* β-lithium alanate, (001)-oriented surface, 13.0 Å film: HLE16 IP 7.91 eV
* PtBr₂I₂ in No. 12, Te-on-Br substitution (Te(Br)), 1 in 10: TASK total spin magnetic moment of the cell 1.002 μ_B, maximum local spin moment 0.588 μ_B
* Ti-Pd-Bi compound TiPd₆Bi in No. 123, neutral Pd monovacancy (V(Pd)) (next to 2 Bi, 8 Pd and 2 Ti), 32-atom cell: MS-B86bl density of states N(E) averaged over approximately EF ± 0.4 eV 0.519 states/eV per atom
* PbZnSeTe in P3m1, sheet, 2 layers: SOGGA (remark: doubtful) IP 5.36 eV
* Ta-W-Ru compound Ta₃WRu₂ in No. 74, (001)-oriented surface, 6.7 Å film: DFT (r2SCAN) nearest-neighbor distance averaged over all atoms 2.685 Å, slab thickness between the outermost nuclei 4.458 Å, shortest interatomic distance d_min 2.620 Å
* Ti6PtTe2 in P-62m, (10-10) surface, 18.7 Å film: HISS (remark: doubtful: it includes the strain energy of another functional's geometry) surface energy σ 1.52 J m⁻²
* HfZrS₂Te₂, neutral Hf monovacancy (V(Hf)) in a sheet, 36-atom cell: hybrid DFT (HSE06) work function Φ 6.15 eV
* Rb₂TeO₂F₄, slab cut parallel to the (110) plane, about 10 Å thick ({10-10} on the underlying hexagonal axes): DFT (PBEsol) calculated band gap 3.15 eV